GGA-PBEsol predicts that monolayer NbOCl₂ in the NbOI₂ structure (biaxial strain ε = -1%, uniform polarization switching, fixed cell) (remark: not checked against measurements) has a polarization switching barrier of 5.44 meV per 8-atom cell.
r2SCAN molecular dynamics predicts that the recoil ejection of GaF from the surface of reconstructed amorphous InGaZnO₄ with OH, then OH replaced by F at 6.9 per nm² (kick along the outward normal to the group GaF as a whole with ligands that it shared with its neighbours, which has 3 Ga-O, 1 Ga-F and 1 F-In bonds to the surface and whose Ga lies 1.70 Å below the highest atom, 1.16 nm² cell at 0 K, one trajectory after a recoil of 14.17 eV, the departing fragment being the kicked atoms with any ligands that hung on them, less any that have broken away) (remark: a learned potential made the glass) has a restoring (binding) force on the ejecting fragment at 96.14 fs of 2.38 eV/Å, a restoring (binding) force on the ejecting fragment at 120.14 fs of 3.03 eV/Å, a restoring (binding) force on the ejecting fragment at 146.6 fs of -1.69 eV/Å, a restoring (binding) force on the ejecting fragment at 180.91 fs of -4.69 eV/Å, a restoring (binding) force on the ejecting fragment at 218.61 fs of -6.56 eV/Å and a restoring (binding) force on the ejecting fragment at 260.04 fs of -3.78 eV/Å.
DD-PBE0 gives As substituting for Si at the Σ3 (111)[1-10] symmetric tilt grain boundary in diamond-cubic Si (in charge state 0, with 1.16 nm² of boundary area per solute atom) (remark: not checked against measurements; a carrier is delocalized, so it depends on the cell's size; its electronic state is unsure) a segregation energy at the preferred site with respect to the substitutional position in bulk Si (negative = exothermic) of -0.05 eV.
r2SCAN meta-GGA gives N on O's site in amorphous In-Ga oxide (In:Ga = 1:5) (remark: a learned potential made the glass; not checked against measurements, and a related check on crystals missed) a standard deviation over sites of the reaction energy for filling the O vacancy from ½N₂ (charge 0 when empty, -1 when filled, Fermi level at the CBM) of 0.56 eV.
ωB97M-V//r2SCAN+rVV10 gives the reaction NH2* + N2H4 → NHNH2* + NH3 (surface group's replacement) on GaN(10-10) fully covered by NH₂ on the top Ga sites and H on the top N sites, one per site (0.99 nm² simulation cell) (remark: not checked against measurements) a reactant adsorption energy (negative if bound) of -0.55 eV, a net reaction energy including product desorption, from separated reactants to separated products of -0.01 eV, a best-site reaction energy including product desorption, from separated reactants to separated products (best of the sites found) of -0.17 eV, an energy of reaction from isolated reactants to adsorbed products, before any product desorbs of -0.40 eV and a ΔE_des of the gaseous product of 0.39 eV.
r2SCAN+rVV10 gives a shorted capacitor of polar (Pca21) HfO2 (001) between Mo(110) electrodes (8 cation planes thick, bcc Mo strained to fit the film, abrupt single-domain model, polarization counted from cubic fluorite, with 1 O removed for each outermost cation at its top interface, polarized toward the top interface) (remark: not checked against measurements) a bulk-normalized out-of-plane polarization at the film's midplane of 81 %.
r2SCAN+rVV10 gives the band of the symmetric Mo-Si stretch of SiH bonded to three Mo (one mode per cell) at the reacting site after the step SiH3(NiPr2) → SiH3* + NiPr2* on bare Mo(110) (1.1 nm² cell) (remark: such values missed their lab check in r2SCAN+rVV10; the product may have lower forms) a harmonic vibrational frequency of 371 1/cm and an ω_harm (D in place of H) of 350 1/cm.
PBEsol on HSE06 geometries gives the F–Hf complex (F_O–Hf_Y) in cubic yttria [Ia-3, cubic] (charge -1, spin 1/2, on the Y site with 6 O at a mean 2.28 Å, about C1 symmetry, nucleus: Y with 6 O at 2.23 to 2.36 Å, 3.76 Å from the atom with the most spin) a N↑ − N↓ in the atom's Voronoi cell of 0.112 electrons.
GGA-PBEsol predicts that Zn-Sn co-doped h-BN-like GaN (16.7% Zn, 16.7% Sn of cation sites), constrained to be planar (fully relaxed Ga₃₂Zn₈Sn₈N₄₈ supercell, one special quasi-random structure) (remark: not checked against measurements) has a lattice constant a of 3.373 Å and a lattice constant c of 4.813 Å.
r2SCAN meta-GGA gives Cr on the Si site (Cr_Si) in sinoite (disilicon dinitride oxide) (total spin moment of 3 μB in the -3 charge state and 4 μB in the -4 charge state) (remark: one charge is never the lowest (negative U); the same atoms are lower as another defect; the spin is unsure; an unsure charge correction; one charge would lose its carrier to a band; this method missed its lab check) a (3-/4-) level relative to the valence band maximum of 5.64 eV and a (3-/4-) level's depth below the conduction band minimum of -0.02 eV.
HSE06 hybrid DFT gives the Ta–vacancy complex (Ta_Sn–V_Sn) in tetragonal rutile tin dioxide (charge -2, spin 1/2, about C1 symmetry, nucleus: O with 3 Sn at 2.07 to 2.08 Å, 2.63 Å from the atom with the most spin) a ¹⁷O principal hyperfine coupling constant (smallest in magnitude) of -1.05 MHz, a ¹⁷O HFC principal value Aii (second largest in magnitude) of -1.75 MHz, an oxygen-17 hyperfine interaction tensor eigenvalue farthest from zero of -35.0 MHz and a core-polarisation term of the isotropic ¹⁷O HFCC of 9.11 MHz.
r2SCAN+rVV10 predicts that a gain peak (mostly the O-H stretch of OH bonded to Ga and Hf) in the infrared difference spectrum (after less before, reacting groups only, field normal to the surface, 20 cm-1 line width) of the step Hf-O-H* + GaMe3 → Hf-O-GaMe2* + CH4 (earlier: HfCl4 binds at O-H and loses Cl as HCl, then H2O replaces the grafted group's Cl with OH, releasing HCl (three times)) on α-cristobalite SiO₂(101) slab bearing 4.9 single silanols (≡Si-OH) per square nanometer of surface (slab model with a cell area of 1.6 nm²) (remark: such values missed their lab check in r2SCAN+rVV10; the product may have lower forms) has a harmonic vibrational frequency of 3863 1/cm.
GGA-PBEsol predicts that diffusion of the pair of substitutional Ti and a vacancy on Ru sites along the Σ3 (112)[1-10] symmetric tilt grain boundary in CsCl-type RuAl (remark: not checked against measurements; the defect's lowest form includes an antisite, and might come apart) has a migration energy along [1-10] of 2.89 eV and a migration energy along [11-1] of 3.81 eV.
GGA-PBEsol predicts that HfO₂ with the monoclinic P21/c structure and 12.5% cationic substitution by Ce (epitaxial constraint: polar phase (001), biaxial strain 0%, orientation of lowest energy for this phase, 1 SQS, Hf₂₈Ce₄O₆₄) (remark: not checked against measurements) has a total energy difference with respect to the Pca2_1 ferroelectric film of -24.1 meV per formula unit.
r2SCAN meta-GGA gives Fe on Ga's site at the antiphase boundary on (110) in GaAs [F-43m] (after sliding sideways from the ideal structure, charge 0) (remark: not checked against measurements; an electronic state is unsure; the guest's magnetic state differs between sites) a segregation energy at the site closest to the fault plane (negative = bound) of 0.121 eV.
r2SCAN + T-matrix and Boltzmann transport gives Fe on the B site (Fe_B) in cubic boron nitride (defect charge -1, spin moment 4 μB, concentration 1·10²⁰ cm⁻³, neglecting scattering by free electrons and holes) (remark: this method missed its lab check on dopants that give free carriers; the defect's scattering is probably a little low; leaves out scattering by the defect's spin or reorientation) a mode-averaged phonon-defect scattering rate at ν = 3 THz of 0.76 ns⁻¹, a mode-averaged phonon-defect scattering rate at ν = 4 THz of 4.5 ns⁻¹, a mode-averaged phonon-defect scattering rate at ν = 6 THz of 550 ns⁻¹, a mode-averaged phonon-defect scattering rate at ν = 8 THz of 190 ns⁻¹, a mode-averaged phonon-defect scattering rate at ν = 12 THz of 79 ns⁻¹ and a mode-averaged phonon-defect scattering rate at ν = 16 THz of 120 ns⁻¹.
optB88-vdW//rev-vdW-DF2 gives the reaction SiH₃CH₃* → CH₃* + SiH₃* on Si-terminated TaSi₂(10-12) precovered with 3.9 N(CH₃)₂ per nm² (periodic surface cell of 1.53 square nanometres) (remark: the same calculation in rev-vdW-DF2 missed its lab check on clean surfaces' barriers; the surface itself rearranges; the layer rearranges into a higher form than its reference, and a lower one may exist; only an estimate, as no saddle converged) an Ea of the reverse step, with the products adsorbed apart as the reference of 2.30 eV.
r2SCAN meta-GGA predicts that Ba-Ta co-doped Pbcn ZrO₂ (6.25 cat.% Ba, 12.5 cat.% Ta) (fully relaxed Zr₂₆Ta₄Ba₂O₆₄ supercell, one special quasi-random structure) (remark: not checked against measurements) has a ΔE vs. Pca2_1 of -14.6 meV per formula unit.
rev-vdW-DF2//r2SCAN+rVV10 predicts that the reaction C3H8(g) → CH(CH3)2* + H* (dissociative adsorption; CH(CH3)2 goes to the Al atom and H to the N atom) at two top atoms that face each other across a trough (bare Al and bare N) on clean (10-10) surface of AlN (computational cell spanning 1.23 nm^2) (remark: r2SCAN+rVV10 missed its lab check on barriers) has an Ea (from the adsorbed state) of 0.54 eV, a ΔE‡ relative to separated reactants of 0.01 eV, a reverse activation energy of 1.01 eV and an effective barrier (largest climb from any state to a later one along the reaction path) of 0.54 eV.
RPBE//r2SCAN+rVV10 predicts that the reaction O(surface) + 2 HCl(g) → 2 Cl(surface) + H2O(g) on initially bare α-Al2O3(1-102), after replacing 0.8 O per nm² by 2 Cl each (1.22 nm² cell) (remark: not checked against measurements) has an average ΔE of reaction over the coverage range from zero to the present coverage of -0.74 eV.
rev-vdW-DF2 predicts that Ru(dmpd)2 adsorbed on Ru(0001) precovered with 3.8 NH per nm² (1.59 nm² cell, dmpd: 2,4-dimethylpentadienyl) has a net adsorbate charge (Bader partitioning of the electron density) of -0.25 e.
r2SCAN meta-GGA predicts that F on the Te site (F_Te) in zinc-blende cadmium telluride [F-43m, cubic] (in the q = +1 charge state) has a mean Bader charge per atom for 2 Cd atoms lying 2.2 Å from the defect center of 0.81 e, a mean Bader charge per atom for 4 Te atoms lying 4.0 Å from the defect center of -0.59 e, a mean Bader charge per atom for 2 Cd atoms lying 4.1 Å from the defect center of 0.59 e, a mean Bader charge per atom for 2 Te atoms lying 4.5 Å from the defect center of -0.60 e, a mean Bader charge per atom for 2 Cd atoms lying 4.7 Å from the defect center of 0.59 e and a mean Bader charge per atom for 2 Te atoms lying 4.8 Å from the defect center of -0.58 e.
r2SCAN meta-GGA gives a suspended (100)-oriented film, 0.72 nm in thickness, of ditantalum silicide (Ta₂Si) [I4/mcm, tetragonal] (conduction along [001] at 300 K, decomposed by atomic-sphere projection, 7 layers of atoms, each face ending in silicon) a fraction of the ballistic conductance carried by layer 1 from the top (Si) of 6.1 %, a fraction of the ballistic conductance carried by layer 2 from the top (Ta) of 24.9 %, a fraction of the ballistic conductance carried by layer 3 from the top (Ta) of 18.0 % and a fraction of the ballistic conductance carried by layer 4 from the top (Si) of 2.1 %.
r2SCAN meta-GGA predicts that an added Ga atom in NbSi2 [P6222] (having taken the site of one Si, which it pushed off) has a Ga site moment, m(Ga) of 0 μB, a relaxation volume of 20.1 Å^3, a d_min(Ga-Si) of 2.26 Å and a d_min(Ga-Nb) of 2.52 Å.
HSE06 hybrid DFT predicts that Be on Si's site next to Mg on Si's site in 4H-SiC [P63mc] (in its lowest form at each charge) (remark: the spin is unsure; its two charges lie on unlike sites or axes; not checked against measurements) has a thermodynamic transition level ε(-1/-2) relative to the valence band maximum at a hydrostatic volumetric strain of -1.5% of 1.131 eV, a thermodynamic transition level ε(-1/-2) relative to the valence band maximum at a hydrostatic volumetric strain of +1.5% of 1.127 eV, a thermodynamic transition level ε(-1/-2) relative to the valence band maximum under -2% biaxial strain in the (001) plane of 1.079 eV, a (-1/-2) charge transition level above the VBM at -1% strain under uniaxial stress along [100], most favorable defect orientation of 1.025 eV and a (-1/-2) charge transition level above the VBM at +1% strain under uniaxial stress along [100], most favorable defect orientation of 1.076 eV.
optB88-vdW//rev-vdW-DF2 predicts that IrCl(CO)3 adsorbed on Si-terminated IrSi(011) (axes b < a < c) precovered with 3.8 N(CH3)2 per nm² (periodic surface cell of 1.57 square nanometres) (remark: the same calculation in rev-vdW-DF2 missed its lab check on clean surfaces; it may split as it lands) has an adsorption energy (negative values indicate binding) of -2.26 eV.
DD-RSH-CAM predicts that Cd on the Zr site (Cd_Zr) in HZO (HfZrO₄) [P2₁, monoclinic] (chemically ordered alloy) (remark: this charge state isn't settled) has a d_min(Cd–O), q = +2 of 2.15 Å, an off-centre displacement of the Cd atom at charge +2 of 0.37 Å, a d_min(Cd–O), q = +1 of 2.12 Å, an off-centre displacement of the Cd atom at charge +1 of 0.17 Å, a d_min(Cd–O), q = 0 of 2.14 Å and an off-centre displacement of the Cd atom at charge 0 of 0.11 Å.
rev-vdW-DF2 predicts that HI adsorbed on the Rh(111) surface precovered with 6.0 × 10^14 Cl atoms/cm² (periodic surface cell of 1.01 square nanometres) has a minimum adsorbate–surface I–Rh distance of 2.66 Å and a d_I–H of the adsorbed species of 1.68 Å.
r2SCAN on r2SCAN+rVV10 geometries predicts that an F atom (bonded to C; one of 2 alike) of intact adsorbed CHF3 on monoclinic HfO₂(-111) fluorinated to 18.3 F atoms/nm² (at a coverage of 0.76/nm²) (remark: the surface is metastable, as it has a lower form) has an atoms-in-molecules (AIM) charge on F in the ground state of -0.66 e, a Bader charge on F in the core-hole state, including the charge of the hole of 0.09 e and an increase in the adsorbate's Bader electron population with the core hole (an overestimate of the charge transfer) of 0.05.
rev-vdW-DF2//r2SCAN+rVV10 predicts that the ligand transfer O* + PF5 → O-PF4* + F*, which hands F to a top Mg atom (originally bonded to 5 O) on bare MgO(100) surface (in-plane supercell area: 1.41 nm2) (remark: not checked against measurements; a halogen has also taken the site of a surface O) has a ΔE_rxn (separated reactants → product, most favourable site found) of -2.32 eV.
rev-vdW-DF2 predicts that an interstitial F atom in the subsurface layers of the Ni/Si-terminated NiSi(010) slab (in the b < a < c setting, F surface density 1.7 atoms/nm², most stable site at depth d, 2.15 Å ≤ d ≤ 4.3 Å) (remark: this method missed its lab check on pure metals) has a fluorine incorporation energy for μ_F = E(HF) − ½ E(H₂) (gas-phase references, negative if exothermic) of 2.80 eV and an energy relative to adsorbed F of 4.37 eV.
scalar-relativistic r2SCAN predicts that a single gas-phase pair of neutral Ta and Hg atoms (lowest electronic state found, unrestricted calculation) has a Nα − Nβ at R = 1.6 Å of 5, a Nα − Nβ at R = 1.8 Å of 5, a Nα − Nβ at R = 2 Å of 5, a Nα − Nβ at R = 2.2 Å of 5, a Nα − Nβ at R = 2.4 Å of 5 and a Nα − Nβ at R = 2.6 Å of 5.